Cd₆STe₅ in No. 8 by WC => theoretical minimum direct band gap 0.343 eV